DFT results

According to HSE06 on r²SCAN geometries, an O atom (bonded to 1 In, 1 Ga and 1 Zn at 1.87 to 2.13 Å) in non-crystalline In–Ga–Zn oxide with [In]:[Ga]:[Zn] = 3:1:1 (defect-free, quenched sample 7) (remark: such values missed their lab check; a learned potential made the glass) has a quadrupole coupling C_Q of ¹⁷O of 4.48 MHz.

According to LAK on r²SCAN geometries, an O atom (bonded to 3 Ga; 2.95 Å from the defect) at an O vacancy holding two H (charge 0; as two H on metals; the missing O was bonded to 2 In and 2 Ga; nearest metals Ga at 2.0 Å, Ga at 2.0 Å, In at 2.6 Å, In at 2.6 Å and Ga at 3.5 Å) in amorphous In-Ga-O with In:Ga = 2:1 (remark: such values missed their lab check; a learned potential made the glass) has a quadrupole coupling C_Q of ¹⁷O of 6.78 MHz.

According to DFT-r2SCAN, an O atom (bonded to 3 In; to 2 In and 1 Zn without the defect; 3.43 Å from the defect) at an O vacancy (charge +2; the missing O was bonded to 4 In; nearest metals In at 1.8 Å, In at 2.4 Å, In at 2.9 Å, In at 3.0 Å and Zn at 3.2 Å) in amorphous In-Zn-O with In:Zn = 5:1 (remark: such values missed their lab check; a learned potential made the glass) has a quadrupole coupling C_Q of ¹⁷O of 3.78 MHz and a field-gradient asymmetry η of 0.78.

At the LAK on r²SCAN geometries level, an O atom (bonded to 1 In, 2 Ga and 1 Zn; 3.40 Å from the defect) at an O vacancy holding one H (charge -1; as H on metal; the missing O was bonded to 2 In and 1 Ga; nearest metals In at 1.8 Å, In at 1.8 Å, Ga at 2.1 Å, In at 3.1 Å and Ga at 3.2 Å) in non-crystalline In–Ga–Zn oxide with [In]:[Ga]:[Zn] = 4:2:3 (remark: such values missed their lab check; a learned potential made the glass; it may ionize in a larger cell; metals trap two of the electrons, and in HSE06 such forms are almost never as stable as charge +1) shows a quadrupole coupling C_Q of ¹⁷O of 2.01 MHz.